{"compound": "amorphous In-Ga-Zn oxide (In:Ga:Zn = 2:1:2)", "system": "O atom (bonded to 1 In, 1 Ga and 1 Zn; to 2 In, 1 Ga and 1 Zn without the defect; 2.66 Å from the defect) at interstitial H (charge +1; as a hydroxyl; nearest metals Zn at 2.4 Å, Zn at 2.5 Å, Zn at 2.5 Å, In at 2.6 Å and In at 3.0 Å)", "method": "HSE06 on r2SCAN geometries", "remark": "such values missed their lab check; a learned potential made the glass; includes a lasting rearrangement of the glass", "¹⁷O quadrupole coupling C_Q (eQV_zz/h) [MHz]": 4.87}